Computed values

Q: What does r²SCAN with spin-orbit coupling give for trigonal BiTeBr (space group P3m1, #156)?
A: The Rashba parameter at the conduction band minimum (r2SCAN) is 2.15 eV Å, the uniaxial spin fraction at the CB edge (r2SCAN) is 50 %, the overall uniaxial spin fraction at the conduction band minimum in r²SCAN is 50 % and the valley splitting at the valence band maximum (r2SCAN) is 0.000 meV.

Task: estimate the r²SCAN with spin-orbit coupling result for BaSrHf2Te6 (space group Pmn21).
Answer: Rashba parameter at the conduction band minimum (r2SCAN) 0.44 eV Å, uniaxial spin fraction at the CB edge (r2SCAN) 91 %, overall uniaxial spin fraction at the conduction band minimum in r²SCAN 88 % and valley splitting at the valence band maximum (r2SCAN) 0.000 meV

Q: What does r²SCAN with spin-orbit coupling give for Tl3TaSe4 (space group I-43m)?
A: The Rashba parameter at the conduction band minimum (r2SCAN) is 0.00 eV Å and the valley splitting at the valence band maximum (r2SCAN) is 0.000 meV.

Task: estimate the r²SCAN with spin-orbit coupling result for AgInTe2 (space group Pmc21).
Answer: Rashba parameter at the conduction band minimum (r2SCAN) 0.36 eV Å, uniaxial spin fraction at the CB edge (r2SCAN) 89 %, overall uniaxial spin fraction at the conduction band minimum in r²SCAN 89 % and valley splitting at the valence band maximum (r2SCAN) 0.000 meV

Task: estimate the r²SCAN with spin-orbit coupling result for monoclinic KTlPb2S3 (space group Pm, #6).
Answer: Rashba parameter at the conduction band minimum (r2SCAN) 0.32 eV Å, uniaxial spin fraction at the CB edge (r2SCAN) 83 %, overall uniaxial spin fraction at the conduction band minimum in r²SCAN 83 % and valley splitting at the valence band maximum (r2SCAN) 0.000 meV

Task: estimate the r²SCAN with spin-orbit coupling result for rhombohedral PbHfO3 (space group R3c, #161).
Answer: Rashba parameter at the conduction band minimum (r2SCAN) 0.34 eV Å, uniaxial spin fraction at the CB edge (r2SCAN) 70 %, overall uniaxial spin fraction at the conduction band minimum in r²SCAN 54 % and valley splitting at the valence band maximum (r2SCAN) 0.000 meV